Computed values

formula, system, theory, remark, transition-state Bader charge of the reacting Pt atom [e], transition-state Bader charge of the reacting W atom [e], transition-state Bader charge of the reacting F atom [e]
clean platinum (111) surface, "reaction WF6 → WF5* + F* (dissociative adsorption), in-plane supercell area 1.07 nm²", r2SCAN+rVV10, its electronic state is in doubt, 0.30, 3.12, -0.58